Simulation summary

According to r²SCAN, the complex formed by a Hf-site vacancy and Nb replacing Hf in monoclinic HfO2 (No. 14) (lowest-energy structure taken separately for each charge) (remark: not checked against measurements) has a relaxation volume (charge -3, Fermi level at the valence band top) of 5.4 Å³, a relaxation volume (charge -3, Fermi level at the conduction band bottom) of 2.8 Å³, a slope of the formation energy with tensile biaxial strain in the (001) plane (charge -3, Fermi level at the valence band top) of -158 meV/% and a slope of the formation energy with tensile strain under uniaxial stress along [100] (charge -3, Fermi level at the valence band top) of -152 meV/%.
According to r²SCAN, the complex formed by N replacing P and Mg replacing Ga in zinc blende GaP (lowest-energy structure taken separately for each charge) (remark: not checked against measurements) has a relaxation volume (charge -1, Fermi level at the valence band top) of -15.9 Å³, a relaxation volume (charge -1, Fermi level at the conduction band bottom) of -12.9 Å³, a slope of the formation energy with tensile biaxial strain in the (001) plane (charge -1, Fermi level at the valence band top) of 100 meV/%, a slope of the formation energy with tensile strain under uniaxial stress along [110] (charge -1, Fermi level at the valence band top, minimum over orientations) of 40 meV/% and a slope of the formation energy with tensile strain under uniaxial stress along [110] (charge -1, Fermi level at the valence band top, maximum over orientations) of 58 meV/%.
According to DD-r²SCAN, the complex formed by H at an interstitial site and Zn replacing Ga in α-GaN (lowest-energy structure taken separately for each charge) (remark: not checked against measurements) has a relaxation volume (charge 0) of 6.8 Å³, a slope of the formation energy with tensile biaxial strain in the (001) plane (charge 0) of -94 meV/% and a slope of the formation energy with tensile strain under uniaxial stress along [100] (charge 0) of -32 meV/%.
At the DD-r²SCAN level, the complex formed by Ti replacing Al and Sc replacing Al in wurtzite AlN (No. 186) (lowest-energy structure taken separately for each charge) (remark: not checked against measurements) shows a relaxation volume (charge -1, Fermi level at the valence band top) of 13.8 Å³, a relaxation volume (charge -1, Fermi level at the conduction band bottom) of 6.8 Å³, a slope of the formation energy with tensile biaxial strain in the (001) plane (charge -1, Fermi level at the valence band top) of -543 meV/%, a slope of the formation energy with tensile strain under uniaxial stress along [100] (charge -1, Fermi level at the valence band top, minimum over orientations) of -195 meV/% and a slope of the formation energy with tensile strain under uniaxial stress along [100] (charge -1, Fermi level at the valence band top, maximum over orientations) of -190 meV/%.
At the r²SCAN level, the complex formed by Hf replacing Al and Ga replacing Al in α-Al2O3 (lowest-energy structure taken separately for each charge) (remark: not checked against measurements) shows a relaxation volume (charge -1, Fermi level at the valence band top) of 21.5 Å³, a relaxation volume (charge -1, Fermi level at the conduction band bottom) of 13.6 Å³, a slope of the formation energy with tensile biaxial strain in the (001) plane (charge -1, Fermi level at the valence band top) of -708 meV/% and a slope of the formation energy with tensile strain under uniaxial stress along [100] (charge -1, Fermi level at the valence band top) of -250 meV/%.
According to DD-r²SCAN, the complex formed by an O-site vacancy and Y replacing Zr in m-ZrO2 (lowest-energy structure taken separately for each charge) (remark: not checked against measurements) has a relaxation volume (charge -1, Fermi level at the valence band top) of 5.7 Å³, a relaxation volume (charge -1, Fermi level at the conduction band bottom) of 5.4 Å³, a slope of the formation energy with tensile biaxial strain in the (001) plane (charge -1, Fermi level at the valence band top) of -87 meV/% and a slope of the formation energy with tensile strain under uniaxial stress along [100] (charge -1, Fermi level at the valence band top) of -63 meV/%.
At the DD-r²SCAN level, Cl on C's site next to P on C's site in 4H-SiC (P63mc) (in its lowest form at each charge) (remark: not checked against measurements) shows a relaxation volume (charge -1, Fermi level at the valence band top) of 27.1 Å³, a relaxation volume (charge -1, Fermi level at the conduction band bottom) of 26.6 Å³, a slope of the formation energy with tensile biaxial strain in the (001) plane (charge -1, Fermi level at the valence band top) of -693 meV/%, a slope of the formation energy with tensile strain under uniaxial stress along [100] (charge -1, Fermi level at the valence band top, minimum over orientations) of -293 meV/% and a slope of the formation energy with tensile strain under uniaxial stress along [100] (charge -1, Fermi level at the valence band top, maximum over orientations) of -244 meV/%.
At the DD-r²SCAN level, the complex formed by Ti replacing Si and antisite Si on the N sublattice in beta-Si3N4 (lowest-energy structure taken separately for each charge) (remark: the spin is unsure; not checked against measurements) shows a relaxation volume (charge +2, Fermi level at the valence band top) of 3.2 Å³ and a relaxation volume (charge +2, Fermi level at the conduction band bottom) of 7.7 Å³.
According to HSE06, Rh replacing Sn in rutile SnO2 (lowest-energy structure taken separately for each charge) (remark: not checked against measurements) has a relaxation volume (charge -1, Fermi level at the valence band top) of -2.2 Å³, a relaxation volume (charge -1, Fermi level at the conduction band bottom) of -11.0 Å³, a slope of the formation energy with tensile biaxial strain in the (001) plane (charge -1, Fermi level at the valence band top) of 33 meV/% and a slope of the formation energy with tensile strain under uniaxial stress along [100] (charge -1, Fermi level at the valence band top) of 7 meV/%.
According to r²SCAN, the complex formed by an As-site vacancy and Si replacing Al in zinc blende AlAs (lowest-energy structure taken separately for each charge) (remark: not checked against measurements) has a relaxation volume (charge -1, Fermi level at the valence band top) of -27.0 Å³, a relaxation volume (charge -1, Fermi level at the conduction band bottom) of -23.8 Å³, a slope of the formation energy with tensile biaxial strain in the (001) plane (charge -1, Fermi level at the valence band top, minimum over orientations) of 128 meV/%, a slope of the formation energy with tensile biaxial strain in the (001) plane (charge -1, Fermi level at the valence band top, maximum over orientations) of 146 meV/%, a slope of the formation energy with tensile strain under uniaxial stress along [110] (charge -1, Fermi level at the valence band top, minimum over orientations) of -11 meV/% and a slope of the formation energy with tensile strain under uniaxial stress along [110] (charge -1, Fermi level at the valence band top, maximum over orientations) of 137 meV/%.
According to r²SCAN, Ni replacing Ga in zinc blende GaAs (lowest-energy structure taken separately for each charge) has a relaxation volume (charge -1, Fermi level at the valence band top) of -6.2 Å³, a relaxation volume (charge -1, Fermi level at the conduction band bottom) of -23.9 Å³, a slope of the formation energy with tensile biaxial strain in the (001) plane (charge -1, Fermi level at the valence band top) of 32 meV/%, a slope of the formation energy with tensile strain under uniaxial stress along [110] (charge -1, Fermi level at the valence band top, minimum over orientations) of -1 meV/% and a slope of the formation energy with tensile strain under uniaxial stress along [110] (charge -1, Fermi level at the valence band top, maximum over orientations) of 32 meV/%.
According to HSE06, the complex formed by Sr replacing La and F replacing O in rhombohedral LaAlO3 (No. 167) (lowest-energy structure taken separately for each charge) (remark: rough, as the host's stress is far from linear; depends on the cell's size; not checked against measurements) has a relaxation volume (charge +1, Fermi level at the valence band top) of 1.4 Å³ and a relaxation volume (charge +1, Fermi level at the conduction band bottom) of -0.1 Å³.
According to r²SCAN, Cu at an interstitial site in quartz-type GeO2 (minimum-energy geometry along the jump path) (remark: a rival form or path lies close; not checked against measurements) has a relaxation volume (charge +2, Fermi level at the valence band top) of 4.8 Å³ and a relaxation volume (charge +2, Fermi level at the conduction band bottom) of 18.1 Å³.
At the HSE06 level, the complex formed by Sn replacing Si and P replacing Si in α-quartz SiO2 (No. 154) (lowest-energy structure taken separately for each charge) (remark: not checked against measurements) shows a relaxation volume (charge +1, Fermi level at the valence band top) of 0.2 Å³, a relaxation volume (charge +1, Fermi level at the conduction band bottom) of 17.0 Å³, a slope of the formation energy with tensile biaxial strain in the (001) plane (charge +1, Fermi level at the valence band top) of 9 meV/%, a slope of the formation energy with tensile strain under uniaxial stress along [100] (charge +1, Fermi level at the valence band top, minimum over orientations) of -24 meV/% and a slope of the formation energy with tensile strain under uniaxial stress along [100] (charge +1, Fermi level at the valence band top, maximum over orientations) of 40 meV/%.
At the r²SCAN level, Cu on Zn's site next to a vacancy of Zn in zinc-blende ZnS (F-43m) (in the lowest form on its migration path) (remark: the pair may not be bound; an unsure charge correction; not checked against measurements) shows a relaxation volume (charge -3, Fermi level at the valence band top) of -11.0 Å³ and a relaxation volume (charge -3, Fermi level at the conduction band bottom) of -39.1 Å³.
According to DD-r²SCAN, the complex formed by Be replacing B and antisite As on the B sublattice in cubic BAs (lowest-energy structure taken separately for each charge) (remark: not checked against measurements) has a relaxation volume (charge -1, Fermi level at the valence band top) of 23.2 Å³, a relaxation volume (charge -1, Fermi level at the conduction band bottom) of 24.2 Å³, a slope of the formation energy with tensile biaxial strain in the (001) plane (charge -1, Fermi level at the valence band top, minimum over orientations) of -331 meV/%, a slope of the formation energy with tensile biaxial strain in the (001) plane (charge -1, Fermi level at the valence band top, maximum over orientations) of -304 meV/%, a slope of the formation energy with tensile strain under uniaxial stress along [110] (charge -1, Fermi level at the valence band top, minimum over orientations) of -191 meV/% and a slope of the formation energy with tensile strain under uniaxial stress along [110] (charge -1, Fermi level at the valence band top, maximum over orientations) of -119 meV/%.